Computed values

Within HSE06 on r2SCAN geometries, an O atom (bonded to 1 Ga and 2 Zn; 3.35 Å from the defect) at interstitial H (charge -1; as a hydroxyl; nearest metals Ga at 2.5 Å, Zn at 2.5 Å, In at 2.6 Å, In at 2.6 Å and Zn at 3.3 Å) in amorphous InGaZnO4 (cooled at 3 K/ps) (remark: such values missed their lab check; a learned potential made the glass; it may ionize in a larger cell; metals trap two of the electrons, and in HSE06 such forms are almost never as stable as charge +1) is found to have a quadrupole coupling C_Q of ¹⁷O of 3.31 MHz.